{"compound": "Ag₅CuHf₆", "space_group": "Cmm2", "method": "vdW-DF-cx", "remark": "doubtful: it includes the strain energy of another functional's geometry", "formation enthalpy [eV/atom]": -0.1}
{"compound": "Hg₂MgS₈Zn₅", "space_group": "P3m1", "method": "revTPSS", "remark": "doubtful: it includes the strain energy of another functional's geometry", "formation enthalpy [eV/atom]": -0.6}
{"compound": "BaPtSn3", "space_group": "I4mm", "method": "optB86b-vdW", "formation enthalpy [eV/atom]": -0.7}
{"compound": "AlInSe₂Te", "space_group": "Cm", "method": "rVV10", "formation enthalpy [eV/atom]": -0.5}
{"compound": "BrCl₂Na₃", "space_group": "P-3m1", "method": "GGA-PBEsol", "formation enthalpy [eV/atom]": -1.8}
{"compound": "InRb₂S₄Sc", "space_group": "P-3m1", "method": "optB88-vdW", "formation enthalpy [eV/atom]": -1.6}
{"compound": "As₂In₄NP", "space_group": "P-42m", "method": "DFT-LDA", "formation enthalpy [eV/atom]": -0.1}
{"compound": "KIrTe2", "space_group": "P63/mmc", "method": "MACE-MPA-0+D3(BJ) (machine-learned potential)", "formation enthalpy [eV/atom]": -0.5}
{"compound": "KO₂Rh", "space_group": "R-3m", "method": "r²SCAN", "formation enthalpy [eV/atom]": -1.3}
{"compound": "AlNi₄Sc", "space_group": "Cmmm", "method": "GGA-PBEsol", "formation enthalpy [eV/atom]": -0.5}
{"compound": "CuRuY", "space_group": "Imma", "method": "N12", "remark": "doubtful: it includes the strain energy of another functional's geometry", "formation enthalpy [eV/atom]": -0.2}
{"compound": "BaAl3Si", "space_group": "I4mm", "method": "HSE", "formation enthalpy [eV/atom]": -0.3}
{"compound": "Al₂NiRu₂Ti", "space_group": "Cmmm", "method": "GGA-PBEsol", "formation enthalpy [eV/atom]": -0.7}
{"compound": "K2PtS2", "space_group": "Cmc21", "method": "r2SCAN-L", "formation enthalpy [eV/atom]": -1.1}
{"compound": "GeO₈SiZn₄", "space_group": "F-43m", "method": "GGA-PBEsol", "formation enthalpy [eV/atom]": -1.8}
{"compound": "HfS₃Se₃Sn₂", "space_group": "P3m1", "method": "r2SCAN+D3(BJ)-ATM", "formation enthalpy [eV/atom]": -0.9}
{"compound": "Cs₃Na₂RbSb₂", "space_group": "P3m1", "method": "HSE", "formation enthalpy [eV/atom]": -0.5}
{"compound": "Li2LaBiS4", "space_group": "P2/m", "method": "rSCAN", "remark": "doubtful: it includes the strain energy of another functional's geometry", "formation enthalpy [eV/atom]": -1.5}
{"compound": "Rb2Na2SeTe", "space_group": "P4mm", "method": "GGA-PBEsol", "formation enthalpy [eV/atom]": -1.0}
{"compound": "H₄InNa", "space_group": "Cmcm", "method": "PET-OMat-S (machine-learned potential)", "formation enthalpy [eV/atom]": 0.0}
{"compound": "Al₂Cu₃Mo", "space_group": "P4/mmm", "method": "PET-OMat-S (machine-learned potential)", "formation enthalpy [eV/atom]": -0.1}
{"compound": "Ag₂H₅Na₃", "space_group": "C2/m", "method": "HSE", "formation enthalpy [eV/atom]": 0.1}
{"compound": "MgO₆TeTi", "space_group": "P312", "method": "mBEEF", "formation enthalpy [eV/atom]": -2.3}
{"compound": "Hg₃S₂Se", "space_group": "R3m", "method": "PET-OMat-S (machine-learned potential)", "formation enthalpy [eV/atom]": -0.1}
{"compound": "Ag₅Ir₂", "space_group": "C2/m", "method": "GGA-PBEsol", "formation enthalpy [eV/atom]": 0.4}
{"compound": "GaAl3As2Bi2", "space_group": "P3m1", "method": "PET-MAD-S 1.6 (machine-learned potential)", "formation enthalpy [eV/atom]": -0.2}
{"compound": "Mg2ZnCd3Se3Te3", "space_group": "Cm", "method": "rSCAN", "remark": "doubtful: it includes the strain energy of another functional's geometry", "formation enthalpy [eV/atom]": -0.8}
{"compound": "Ba₂MgO₆Sb", "space_group": "Fm-3m", "method": "vdW-DF2", "formation enthalpy [eV/atom]": -2.6}
{"compound": "Ga₂Li₂SSeTe₂", "space_group": "P1", "method": "rev-vdW-DF2", "formation enthalpy [eV/atom]": -0.8}
{"compound": "CoPdSn₄", "space_group": "P4/mmm", "method": "MACE-MPA-0 (machine-learned potential)", "formation enthalpy [eV/atom]": -0.2}
{"compound": "In4GaPAs4", "space_group": "Imm2", "method": "PET-OMat-S (machine-learned potential)", "formation enthalpy [eV/atom]": -0.2}
{"compound": "MoNbSi", "space_group": "P-62m", "method": "HSE", "formation enthalpy [eV/atom]": -0.6}